First-principles data

At the r²SCAN level, Ca3Zn5S5Se3 (P3m1) shows an enthalpy of formation of -1.30 eV/atom.

At the WC level, Ti2CO (P-3m1) shows a mean density of states in a window of roughly ±0.4 eV centred on E_F of 0.503 states/eV per atom.

At the vdW-DF3-opt1 level, Al2GaZn9 (P-1, No. 2) shows a mean density of states in a window of roughly ±0.4 eV centred on E_F of 0.279 states/eV per atom.

According to PBEsol+DMFT, Co6Ga4MnV (C2/m, No. 12) has a largest persistent d-electron local moment in the paramagnet of 3.365 μB and a max. d-shell μ_inst of 3.559 μB.

According to GGA-PBEsol, AsAuBa2 (Fm-3m, No. 225) has a lowest zone-center optical phonon frequency (negative if imaginary) of 56.82 cm⁻¹.

At the HSE06 level, CoNiCuAl2 (P3m1) (+3% shear strain between [0001] and [1-100]) shows a mean density of states in a window of roughly ±0.2 eV centred on E_F of 0.373 states/eV per atom, a strain energy of 1.783 meV per atom and a shear stress σ_s of 1.459 GPa.

According to GGA-PBEsol, AlGaMgS3Te (P1, No. 1) has an enthalpy of formation of -0.90 eV/atom.

At the GGA-PBEsol level, Ca2HfZrSbP3 (Pm) (+0.5% biaxial strain in the (001) plane) shows a volume of 22.0 Å³/atom.

At the HSE03+SOC level, AuK5O2Se (P4/mmm, No. 123) shows a calculated E_g of 2.24 eV.

According to r2SCAN+rVV10, Cd2I6Mn (P-31m, No. 162) has a m_e* of 0.65 m_0.

At the LDA (VWN) level, K2YSbTe4 (P2/m) shows a calculated minimum direct energy gap of 1.247 eV.

According to r²SCAN, Cs2TaNbO6 (Amm2) has a calculated minimum direct energy gap of 4.038 eV.